Simulation summary

(101)-oriented alpha-cristobalite SiO2 with 4.9 Q3 Si-OH surface sites per nm², band of the antisymmetric C-H stretch of CH3 bonded to Al (6 modes per cell) at the reacting site after the step O-SiMe3* + [AlMe2(OiPr)]2 → O-Al2Me3(OiPr)2* + SiMe4 (earlier: SiMe3(NMe2) binds at O-H and loses NMe2 as HNMe2), simulation cell of 1.6 nm²
functional: DFT-PBEsol
remark: not checked against measurements; the product may have lower forms; rough, from few k-points
infrared intensity per cell, sum of the two in-plane polarizations: 74 km/mol

4H-SiC, Ga-for-Si substitution complexed with F at an interstitial site, 4H polytype, charge -1, spin 1/2, on the hexagonal site of Si, about C1 symmetry, nucleus: C with 3 Si at 1.85 to 1.87 Å and 1 Ga at 1.93 Å, 3.45 Å from the atom with the most spin
functional: hybrid DFT (HSE06)
remark: this charge is never the stable one
¹³C hyperfine tensor eigenvalue with the smallest absolute value: 5.41 MHz
intermediate-magnitude principal value of the ¹³C hyperfine tensor: 5.48 MHz
largest-magnitude principal value of the ¹³C hyperfine tensor: 20.4 MHz
core-polarization contribution to the ¹³C isotropic hyperfine coupling constant: -5.34 MHz

non-crystalline Si3N4 with areal densities of 4.3 fluorine atoms/nm² and 4.3 NH groups/nm², etch step (*N)2SiF2 + ClF3(g) → (*N)SiF3 + *N(ClF2) (ClF3 breaking the Si-N back bond; once the site has reacted with 1 HF), fourfold-coordinated Si, initially 1.58/1.58 Å from its F neighbors and 1.72/1.74 Å from its N neighbors, 1.72 Å bond dissociates, 1.16 nm² simulation cell
functional: HSE06-D3(BJ)//r2SCAN+rVV10
remark: one patch of a glass that a learned potential made; one site of one small amorphous model; the surface is metastable, as it has a lower form
calculated HOMO–LUMO gap of the thin slab before the step, including surface states: 5.04 eV
energy of the highest occupied state of the initial slab, referenced to vacuum: -6.97 eV
pre-reaction lowest unoccupied energy level of the slab with respect to vacuum: -1.93 eV

amorphous InGaZnO4 surface model (OH coverage = 6.9 nm⁻²), band of the O-H stretch of OH bonded to Al (one mode per cell) at the reacting site after the step O-AlMe(OiPr)* + H2O → O-Al(OH)(OiPr)* + CH4 (earlier: AlMe2(OiPr) monomer binds at O-H and loses Me as CH4), simulation cell of 1.2 nm²
functional: r2SCAN+rVV10
remark: not checked against measurements; one small patch, and a learned potential made the glass; the product may have lower forms
per-cell infrared absorption intensity for light polarized normal to the surface: 18 km/mol

bare β-Mo2N(001), etch step CH3F(g) → CH3 (on 1 Mo) + F (on 1 Mo) (CH3F breaking its C-F bond), 1.44 nm² cell
functional: transition-state theory on rev-vdW-DF2//r2SCAN+rVV10
remark: not checked against measurements; its electronic state is in doubt; r2SCAN+rVV10's magnetism here may be an artefact; the surface is metastable, as it has a lower form
log10 of the pseudo-first-order rate constant in s⁻¹ per free site, from the gas at 1 Torr and 25 °C: -0.7
log10 of the pseudo-first-order rate constant in s⁻¹ per free site, from the gas at 1 Torr and 250 °C: 1.0
log10 of the pseudo-first-order rate constant in s⁻¹ per free site, from the gas at 1 Torr and 600 °C: 2.3
log10 of the rate constant (s⁻¹) from the adsorbed state at 25 °C: 3.2
log10 of the rate constant (s⁻¹) from the adsorbed state at 250 °C: 7.7
log10 of the rate constant (s⁻¹) from the adsorbed state at 600 °C: 10.1

ferroelectric Pca2_1 ZrO2(001) film sandwiched between W(110) electrodes under short-circuit conditions, body-centred cubic W strained onto a film of 8 cation planes, atomically abrupt contacts, single-domain state, zero of polarisation at cubic fluorite
functional: LDA on r2SCAN+rVV10 geometries
remark: the same calculation in r2SCAN+rVV10 missed its lab check; includes any change in the interface's bonding
change in electron Schottky barrier height on polarization reversal (P away from minus toward the electrode): -0.32 eV

ZnTe [F-43m], Ga on Zn's site, charge +1, no free-carrier scattering, 1e20 defects/cm³
functional: r2SCAN + T-matrix and Boltzmann transport
remark: this method missed its lab check on dopants that give free carriers; the defect's scattering is probably a little low
lattice contribution to the thermal conductivity at 200 K: 26.9 W/(m·K)
lattice contribution to the thermal conductivity at 400 K: 12.2 W/(m·K)
lattice contribution to the thermal conductivity at 600 K: 7.43 W/(m·K)

Al2Sc intermetallic [Fd-3m, cubic], freestanding 1.83-nm-thick (100)-oriented thin film, 19 atomic planes, top and bottom surfaces terminated by aluminum
functional: RPBE on rescaled r2SCAN geometries
Fermi-level DOS per atom: 0.596 states/(eV atom)

Be/Hf co-substituted AlN in the layered hexagonal phase, kept flat, with cation-site fractions of 25% and 25%, respectively, fully relaxed Al24Be12Hf12N48 supercell, one special quasi-random structure
functional: r2SCAN+rVV10
remark: not checked against measurements
a-axis lattice constant: 3.328 Å
c lattice parameter: 4.370 Å

hydroxylated alpha-Al2O3 (0001) carrying 15.3 × 10¹⁴ bridging OH/cm², band of the C-C stretch of CH bonded to two C and Ru (mixed with the bend of CH bonded to two C and Ru; C-C stretch of CH2 bonded to two C; the higher in wavenumber of 2 such; one mode per cell) at the reacting site after the step O-H* + Ru(EtCp)2 → O-Ru(EtCp)* + EtCpH, simulation cell of 1.4 nm²
functional: rev-vdW-DF2
remark: not checked against measurements; the product may have lower forms
per-cell infrared absorption intensity for light polarized normal to the surface: 0.0 km/mol

Nb_2 cluster on clean Si-Co-Si-trilayer-terminated CoSi2(111), lowest-energy structure lying parallel to the surface
functional: r2SCAN+rVV10
minimum intra-cluster Nb-Nb bond length: 2.49 Å
closest contact with a surface Co atom: 2.27 Å
Σq_Bader over the cluster atoms: 1.43 e
cluster-projected net spin moment, Hirshfeld scheme: 0.9 μB
adhesion energy relative to the free cluster frozen in its supported geometry (positive = bound): 10.06 eV

the gas-phase dissociative ionization e⁻ + Mo(CO)4(py) → Mo(CO)3(py)⁺ + CO + 2 e⁻, py: pyridine
functional: PBE0-D3(BJ)//ωB97X-D3(BJ)
remark: not checked against measurements
0 K thermochemical threshold energy: 8.53 eV